DFT results

Compound & Space group & Case & Functional & Remark & Result \\
\hline
(101) tetragonal CuPtNiHf surface & #119 & outermost layer Ni, subsurface Hf & r2SCAN & - & E_vac − EF 4.36 eV \\
Ta2W2O11 & R-3m & - & r2SCAN+rVV10 & - & volume per atom 15.3 Å³/atom \\
alpha-Bi₂O₃ & - & neutral O monovacancy (VO), Wyckoff position 4e at (0.23, 0.53, 0.99), O-rich limit & r2SCAN & - & formation enthalpy 3.36 eV \\
rhombohedral ordered Hf₀.₇₅Zr₀.₂₅S₂ & #166 & - & r2SCAN+rVV10 with HSE06 band edges & only lower bounds & p-type doping limit above the VBM 0.55 eV; EC − EF at the n-type dopability limit -0.86 eV \\